## GeH4 adsorption on Si(100)-2×1 with a single Cl on each atom of every dimer, adsorbed without dissociation, 0.85/nm²
r2SCAN+rVV10 results
shortest nonbonded Ge···Cl distance between adsorbate Ge and surface Cl: 3.69 Å
largest change in Ge-H bond length on adsorption: 0.002 Å